Computed values

## amorphous SiO2 with one OH group to six Si (modelled as Si36O75H6), reaction Si-O + H2 → Si-H + H-O of one molecule with one Si-O bond, at one 1.63 Å bond picked for a low transition state, with the attacked Si bonded to 4 O, and the leaving O to 2 Si at an angle of 138° to the bond
PBE0-D3(BJ) on r²SCAN+rVV10 geometries results
remark: not checked against measurements; the glass is a bond-switching model
pre-reactive complex energy relative to the separated reactants (free molecule and empty glass): -0.13 eV

## amorphous SiCN:H with a hydrogen content of 39 at.% (simulation cell Si36N22C28H54), reaction Si-CH3 + H2S → Si-SH + CH4 of one molecule with one Si-CH3 bond, one bond chosen for a low TS, 1.88 Å long, coordination 1 N + 3 C at the attacked Si and 3 H + 1 Si at the leaving C, angles to the bond at that C 106°, 112°, 116°
PBE0-D3(BJ) on r²SCAN+rVV10 geometries results
remark: not checked against measurements; the glass is a bond-switching model
pre-reactive complex energy relative to the separated reactants (free molecule and empty glass): -0.44 eV

## methylated silica glass (SiCOH) with three Si atoms for every two methyl groups (simulation cell Si27C18O45H54), reaction Si-O + HBr → Si-Br + H-O of one molecule with one Si-O bond, attack at the Si of one SiO3C1 unit, 1.62 Å bond taken as typical, leaving O shared by 2 Si with a bridging angle of 150°
r²SCAN+rVV10 results
remark: not checked against measurements; the glass is a bond-switching model
pre-reactive complex energy relative to the separated reactants (free molecule and empty glass): -0.26 eV

## Si32P4O74 supercell representing PSG with Si/P = 8, reaction P-O + H2 → P-H + H-O of one molecule with one P-O bond, one site selected for a low-lying product, d(P–O) = 1.58 Å, ∠P–O–Si = 147°, attacked P with 4 O neighbors, leaving O with 1 P and 1 Si
r²SCAN on r²SCAN+rVV10 geometries results
remark: not checked against measurements; the glass is a bond-switching model
pre-reactive complex energy relative to the separated reactants (free molecule and empty glass): 0.05 eV

## SiCO glass without hydrogen (carbon content 9 at.%, represented by Si42C10O64), reaction Si-O + NH3 → Si-NH2 + H-O of one molecule with one Si-O bond, attack at Si bearing 3 O and 1 C, leaving O 2-fold coordinated by Si with a 125° bond angle, one 1.68 Å bond chosen for low TS and product energies
r²SCAN+rVV10 results
remark: not checked against measurements; the glass is a bond-switching model
pre-reactive complex energy relative to the separated reactants (free molecule and empty glass): -0.88 eV

## a-SiC:H with 42 at.% H (modeled as Si40C44H60), reaction Si-H + NH3 → Si-NH2 + H2 of one molecule with one Si-H bond, scissile bond 1.49 Å, one site picked for a low-lying TS, Si reaction center bound to 1 H and 3 C, departing H bound to 1 Si
r²SCAN on r²SCAN+rVV10 geometries results
remark: not checked against measurements; the glass is a bond-switching model
pre-reactive complex energy relative to the separated reactants (free molecule and empty glass): -0.13 eV

## fluorosilicate glass (SiOF) with 7% F (modelled as Si36F8O68), reaction Si-F + HBr → Si-Br + HF of one molecule with one Si-F bond, at one 1.57 Å bond picked as typical, with the attacked Si bonded to 1 F and 3 O, and the leaving F to 1 Si
r²SCAN on r²SCAN+rVV10 geometries results
remark: not checked against measurements; the glass is a bond-switching model
pre-reactive complex energy relative to the separated reactants (free molecule and empty glass): -0.10 eV

## amorphous ZrO2 network, reaction Zr-O + H2O → Zr-OH + H-O of one molecule with one Zr-O bond, at a typical 2.05 Å bond making Zr–O–Zr angles of 98° and 140°, target Zr bonded to 7 O, leaving O to 3 Zr
r²SCAN+rVV10 results
remark: not checked against measurements; a learned potential made the glass; other bonds change too; the search is unsure in glasses with a metal
pre-reactive complex energy relative to the separated reactants (free molecule and empty glass): 1.42 eV

## amorphous HfO2 network, reaction Hf-O + H2O → Hf-OH + H-O of one molecule with one Hf-O bond, at one representative 2.21 Å Hf–O bond, attacked Hf coordinated by 6 O, leaving O by 4 Hf at 92°, 97° and 121° to that bond
rev-vdW-DF2 on r²SCAN+rVV10 geometries results
remark: not checked against measurements; a learned potential made the glass; other bonds change too; the search is unsure in glasses with a metal
pre-reactive complex energy relative to the separated reactants (free molecule and empty glass): 0.99 eV

## amorphous SiOCN with 11% H (modelled as Si40O40N18C10H14), reaction Si-C + NH3 → Si-NH2 + H-C of one molecule with one Si-C bond, at one 1.88 Å bond picked as typical, with the attacked Si bonded to 2 O, 1 N and 1 C, and the leaving C to 2 H and 2 Si at angles of 106°, 106° and 129° to the bond
rev-vdW-DF2 on r²SCAN+rVV10 geometries results
remark: not checked against measurements; the glass is a bond-switching model
pre-reactive complex energy relative to the separated reactants (free molecule and empty glass): 0.08 eV

## amorphous carbon hydrogenated to 36 at.% H (model composition C96H54), reaction C=C + H2O → C(OH)-CH of one molecule with one C=C bond, at one 1.37 Å bond picked for a low product, with the attacked C bonded to 1 H and 2 C, and the double bond's other C to 3 C at angles of 108° and 127° to the bond
r²SCAN on r²SCAN+rVV10 geometries results
remark: not checked against measurements; the glass is a bond-switching model
pre-reactive complex energy relative to the separated reactants (free molecule and empty glass): -0.20 eV

## amorphous SiO2, reaction Si-O + HCl → Si-Cl + H-O of one molecule with one Si-O bond, at one 1.61 Å bond picked as typical, with the attacked Si bonded to 4 O, and the leaving O to 2 Si at an angle of 158° to the bond
rev-vdW-DF2 on r²SCAN+rVV10 geometries results
remark: not checked against measurements; a learned potential made the glass
pre-reactive complex energy relative to the separated reactants (free molecule and empty glass): 0.16 eV

## Si22C22O33H66 model of organosilicate glass (SiCOH) with a methyl-to-silicon ratio of 1, reaction Si-O + HCl → Si-Cl + H-O of one molecule with one Si-O bond, attack at the Si of one SiO3C1 unit, 1.61 Å bond taken as typical, leaving O shared by 2 Si with a bridging angle of 149°
r²SCAN on r²SCAN+rVV10 geometries results
remark: not checked against measurements; the glass is a bond-switching model
pre-reactive complex energy relative to the separated reactants (free molecule and empty glass): -0.28 eV

## silicon-rich hydrogenated amorphous silicon nitride (SiN:H) with 13% H (modelled as Si52N56H16), reaction Si-Si + HF → Si-F + H-Si of one molecule with one Si-Si bond, at one 2.56 Å bond picked for a low transition state, with the attacked Si bonded to 1 H, 2 N and 1 Si, and the leaving Si to 1 N and 3 Si at angles of 89°, 118° and 126° to the bond
rev-vdW-DF2 on r²SCAN+rVV10 geometries results
remark: not checked against measurements; the glass is a bond-switching model
pre-reactive complex energy relative to the separated reactants (free molecule and empty glass): -0.68 eV

## amorphous SiCN:H with a hydrogen content of 21 at.% (simulation cell Si46N32C26H28), reaction Si-N + H2O → Si-OH + H-N of one molecule with one Si-N bond, at a typical 1.79 Å bond making Si–N–Si angles of 115° and 124°, target Si bonded to 4 N, leaving N to 3 Si
rev-vdW-DF2 on r²SCAN+rVV10 geometries results
remark: not checked against measurements; the glass is a bond-switching model; other bonds change too; this glass's gap and easiest reactions may be those of defects
pre-reactive complex energy relative to the separated reactants (free molecule and empty glass): 0.46 eV

## BPSG oxide with atomic ratios B/Si = 3/14 and P/Si = 2/14 (simulation cell Si28B6P4O75), reaction P=O + NH3 → P(NH2)-OH of one molecule with one P=O bond, at one 1.46 Å bond picked for a low product, with the attacked P bonded to 4 O, and the double bond's O to 1 P
rev-vdW-DF2 on r²SCAN+rVV10 geometries results
remark: not checked against measurements; the glass is a bond-switching model; other bonds change too
pre-reactive complex energy relative to the separated reactants (free molecule and empty glass): -1.36 eV

## a-SiOₓ (x = 1.75, Si40O70 model), reaction Si-O + NH3 → Si-NH2 + H-O of one molecule with one Si-O bond, for cleavage of one representative 1.63 Å bond between the attacked Si, bound to 3 O and 1 Si, and the leaving O, bridging 2 Si at 144°
rev-vdW-DF2 on r²SCAN+rVV10 geometries results
remark: not checked against measurements; the glass is a bond-switching model
pre-reactive complex energy relative to the separated reactants (free molecule and empty glass): -0.49 eV

## amorphous organosilicate dielectric (SiCOH) averaging 0.33 methyl groups per silicon atom (simulated as Si30C10O55H30), reaction Si-O + HCl → Si-Cl + H-O of one molecule with one Si-O bond, scission of a representative 1.62 Å bond, with 4 O around the attacked silicon and 2 Si subtending 132° at the leaving oxygen
r²SCAN on r²SCAN+rVV10 geometries results
remark: not checked against measurements; the glass is a bond-switching model
pre-reactive complex energy relative to the separated reactants (free molecule and empty glass): -0.15 eV

## amorphous SiBCN with 8% H (modelled as Si28B24N54C8H10), reaction B-N + H2 → B-H + H-N of one molecule with one B-N bond, at one 1.46 Å bond picked as typical, with the attacked B bonded to 2 N and 1 C, and the leaving N to 2 B and 1 Si at angles of 113° and 137° to the bond
r²SCAN+rVV10 results
remark: not checked against measurements; the glass is a bond-switching model; this glass's gap and easiest reactions may be those of defects
pre-reactive complex energy relative to the separated reactants (free molecule and empty glass): -0.16 eV

## amorphous MgSiO3 network, reaction Si-O + H2O → Si-OH + H-O of one molecule with one Si-O bond, one scissile bond (1.55 Å, chosen for a low TS), attacked Si center bound to 4 O, leaving-group O to 1 Si and 1 Mg at 151° to the scissile bond
r²SCAN+rVV10 results
remark: not checked against measurements; a learned potential made the glass; other bonds change too; the search is unsure in glasses with a metal
pre-reactive complex energy relative to the separated reactants (free molecule and empty glass): -0.60 eV

## amorphous Si2N2O network, reaction Si-N + HBr → Si-Br + H-N of one molecule with one Si-N bond, one reaction site chosen for its low-lying saddle point, scissile bond 1.73 Å, target Si with a first shell of 1 O and 3 N, leaving N shared by 3 Si at 93° and 156° to the scissile bond
r²SCAN+rVV10 results
remark: not checked against measurements; a learned potential made the glass
pre-reactive complex energy relative to the separated reactants (free molecule and empty glass): 0.62 eV

## amorphous GeS2, reaction S-S + HF → S-F + H-S of one molecule with one S-S bond, at one 2.06 Å bond picked for a low transition state, with the attacked S bonded to 2 S, and the leaving S to 1 S and 1 Ge at an angle of 96° to the bond
r²SCAN on r²SCAN+rVV10 geometries results
remark: not checked against measurements; a learned potential made the glass
pre-reactive complex energy relative to the separated reactants (free molecule and empty glass): -0.23 eV

## organosilicate glass (SiCOH) with CH2 as a quarter of its bridges (modelled as Si32C16O48H32), reaction Si-C + NH3 → Si-NH2 + H-C of one molecule with one Si-C bond, at one 1.86 Å bond picked for a low transition state, with the attacked Si bonded to 2 O and 2 C, and the leaving C to 2 H and 2 Si at angles of 105°, 106° and 126° to the bond
r²SCAN on r²SCAN+rVV10 geometries results
remark: not checked against measurements; the glass is a bond-switching model
pre-reactive complex energy relative to the separated reactants (free molecule and empty glass): -0.20 eV

## SiN:H (amorphous, H content 20 at.%, model Si44N62H26), reaction Si-H + H2O → Si-OH + H2 of one molecule with one Si-H bond, for one representative 1.48 Å bond, attacked Si with Si–H 1.48 Å and Si–N 1.73, 1.74 and 1.81 Å, leaving H bonded to 1 Si
rev-vdW-DF2 on r²SCAN+rVV10 geometries results
remark: not checked against measurements; the glass is a bond-switching model
pre-reactive complex energy relative to the separated reactants (free molecule and empty glass): -0.55 eV

## amorphous TiO2, reaction Ti-O + NH3 → Ti-NH2 + H-O of one molecule with one Ti-O bond, at one 1.92 Å bond picked as typical, with the attacked Ti bonded to 6 O, and the leaving O to 3 Ti at angles of 97° and 155° to the bond
rev-vdW-DF2 on r²SCAN+rVV10 geometries results
remark: not checked against measurements; a learned potential made the glass; other bonds change too; the search is unsure in glasses with a metal
pre-reactive complex energy relative to the separated reactants (free molecule and empty glass): 1.63 eV

## amorphous As2Se3 network, reaction As-Se + H2O → As-OH + H-Se of one molecule with one As-Se bond, scission of a representative 2.5 Å bond, with 3 Se around the attacked arsenic and 2 As subtending 88° at the leaving selenium
PBE0-D3(BJ) on r²SCAN+rVV10 geometries results
remark: not checked against measurements; a learned potential made the glass
pre-reactive complex energy relative to the separated reactants (free molecule and empty glass): 0.09 eV

## amorphous Si4O5N2 network, reaction Si-O + NH3 → Si-NH2 + H-O of one molecule with one Si-O bond, attack at the Si of one SiO3N1 unit, 1.61 Å bond taken as typical, leaving O shared by 2 Si with a bridging angle of 131°
r²SCAN+rVV10 results
remark: not checked against measurements; a learned potential made the glass
pre-reactive complex energy relative to the separated reactants (free molecule and empty glass): 0.06 eV

## amorphous ZrSiO4, reaction Si-O + H2O → Si-OH + H-O of one molecule with one Si-O bond, at one 1.67 Å bond picked as typical, with the attacked Si bonded to 4 O, and the leaving O to 1 Si and 2 Zr at angles of 126° and 129° to the bond
rev-vdW-DF2 on r²SCAN+rVV10 geometries results
remark: not checked against measurements; a learned potential made the glass; other bonds change too; the search is unsure in glasses with a metal
pre-reactive complex energy relative to the separated reactants (free molecule and empty glass): -0.88 eV

## hydrogenated amorphous silicon, with 10% H (modelled as H12Si108), reaction Si-Si + H2O → Si-OH + H-Si of one molecule with one Si-Si bond, at one 2.34 Å bond picked as typical, with the attacked Si bonded to 4 Si, and the leaving Si to 4 Si at angles of 106°, 106° and 109° to the bond
PBE0-D3(BJ) on r²SCAN+rVV10 geometries results
remark: not checked against measurements; a learned potential made the glass; some cells of the glass have a lower form
pre-reactive complex energy relative to the separated reactants (free molecule and empty glass): 0.97 eV

## amorphous Al2O3 network, reaction Al-O + H2 → Al-H + H-O of one molecule with one Al-O bond, at a typical 1.79 Å bond making Al–O–Al angles of 121° and 129°, target Al bonded to 5 O, leaving O to 3 Al
r²SCAN+rVV10 results
remark: not checked against measurements; a learned potential made the glass; the search is unsure in glasses with a metal
pre-reactive complex energy relative to the separated reactants (free molecule and empty glass): 1.01 eV